- reaction Ru(Me-amd)2(CO)2* → Ru(Me-amd)(CO)2* + Me-amd* on Ru(10-15) precovered with 23.6 B per nm², 1.69 nm² cell, Me-amd: N,N'-dimethylacetamidinate: r²SCAN+rVV10//rev-vdW-DF2 (remark: the same calculation in rev-vdW-DF2 missed its lab check on clean surfaces' barriers; the search may have missed a lower arrangement of the layer; the barrier may be too low, as DFT didn't follow the whole path) Ea from the adsorbed reactant 1.39 eV, activation barrier for the back reaction starting from separately adsorbed products 5.82 eV, Ea,app (from the gas-phase reactant) -2.24 eV
- dissociation of adsorbed HCOOH into adsorbed CHOH and O on PF3-precovered Ir(111) (2.9 PF3 per nm²), surface cell area 1.03 nm²: RPBE//rev-vdW-DF2 Ea from the adsorbed reactant 1.26 eV, activation barrier for the back reaction starting from separately adsorbed products 0.84 eV, transition-state energy relative to that on the clean surface, both referenced to the gas phase 0.18 eV
- conversion of surface-bound HCOOH to surface-bound COOH and one H adatom on Rh(111) with acac preadsorbed at an areal density of 1.3 nm⁻², 1.57 nm² cell, acac: acetylacetonate: rev-vdW-DF2 (remark: this method missed its lab check on clean surfaces' barriers) Ea from the adsorbed reactant 0.49 eV, activation barrier for the back reaction starting from separately adsorbed products 1.21 eV